DFT results

According to ωB97M-V with measured sublimation enthalpies, the reaction Ir(hfac)(CO)2(g) + 1/4 CH3OH(g) → Ir(s) + Hhfac(g) + 9/4 CO(g) (Hhfac: hexafluoroacetylacetone (enol), hfac: hexafluoroacetylacetonate) (remark: this method missed its lab check) has a ΔH_rxn(298 K) of 0.71 eV.